Mn<sub>2</sub>Rh<sub>6</sub>B (space group No. 225), neutral H interstitial, calculated in a cell of 36 atoms by HISS (remark: doubtful: the result may have an error that comes from the set-up or the analysis) → largest on-site spin moment 4.450 Bohr magnetons
SrRh2Bi2 (space group P21/m), (010) surface, 7.1 Å film by r²SCAN → surface formation energy 0.72 J/m^2
PdIn (space group No. 221), substitutional Au on the Pd site, substitution level 1/16 by PBEsol → DOS within ~0.4 eV of E<sub>F</sub> 0.339 states/eV per atom
MgBe<sub>7</sub>C<sub>4</sub> (space group No. 215) by PET-MAD-S 1.6 (machine-learned potential) → volume per atom 7.5 A^3/atom
Hf<sub>2</sub>TaSe<sub>6</sub> (space group No. 12), nanosheet, 2 monolayers by rev-vdW-DF2 → energy of cleavage 0.34 J/m^2
(11-20) Ba<sub>4</sub>N<sub>2</sub>HBr surface (space group No. 166), d<sub>slab</sub> = 10.0 Å by HSE06 → surface formation energy 0.48 J/m^2
W<sub>4</sub>C<sub>3</sub>Si (space group No. 194), substitutional N on the C site (site 1 of 2), with 16.7% nitrogen by mBEEF → DOS within ~0.4 eV of E<sub>F</sub> 0.544 states/eV per atom
2H-YCuO<sub>2</sub> (space group No. 194), substitutional H on the O site, substitution level 1/16 by r²SCAN → computed widest DOS gap near the Fermi level E<sub>F</sub> 2.567 eV, computed HOMO-LUMO gap 0.000 eV [observed: undoped YCuO2 (phase not stated): optical gap = 3.5 eV]
HfZrRuCo (space group F-43m), (110) surface, 6.7 Å film by r²SCAN → E<sub>vac</sub> − E<sub>F</sub> 4.21 eV
V<sub>16</sub>ON (space group No. 65) by PET-OMAD-S (machine-learned potential) → transverse wave speed c<sub>T</sub> in a polycrystalline solid 2.991 km/s, Debye temperature from elastic constants 436.4 K
(010) CuInGa<sub>3</sub> surface (space group No. 11), d<sub>slab</sub> = 7.8 Å by r²SCAN → DOS within ~0.2 eV of E<sub>F</sub> 0.359 states/eV per atom
Sn3Te2S2 (space group P-1) by PBEsol → DOS within ~0.4 eV of E<sub>F</sub> 0.375 states/eV per atom